[r²SCAN ΔSCF on r²SCAN+rVV10 geometries] pristine W(110), surface W atom (bonded to 10 W, and to Al of the adsorbate; level with the adsorbate-free surface's top heavy atom; one of 2 alike) beside the adsorbed product of the step AlHMe2 → AlMe2* + H*, coverage 0.88 per nm² (remark: its lab check passed, but had no case like this; the product may have lower forms): W 4f7/2 core-level binding energy relative to EF (calibrated against one experimental peak) = 31.02 eV, W 4f7/2 chemical shift referenced to the substrate's own W 4f7/2 line = -0.37 eV, initial-state component of the W 4f7/2 binding energy shift with respect to the substrate line = -0.23 eV, relaxation contribution to the W 4f7/2 chemical shift with respect to the substrate peak = -0.14 eV